Computed values

compound & case & method & remark & in-plane stress along the cell's 5.16 Å edge (of the equally strained bulk crystal, positive if tensile) [GPa] & in-plane stress perpendicular to the cell's 5.16 Å edge (of the equally strained bulk crystal, positive if tensile) [GPa] & in-plane shear stress magnitude along the cell's 5.16 Å edge (of the equally strained bulk crystal) [GPa] \\
\hline
a free-standing (010) film of 6 cation layers cut from polar orthorhombic (Pca21) ZrO2 & polar axis c, at +1.5% biaxial strain, bare & r2SCAN+rVV10 & not checked against measurements & 5.67 & 5.16 & 0.00 \\